Computed values

Al2PAs [P21/m] by r²SCAN → cell volume per atom 22.5 Å³/atom
TaNi4Al5 [P4/mmm] by SCAN+rVV10 → average DOS within approximately ±0.2 eV of the Fermi level 0.369 states/eV per atom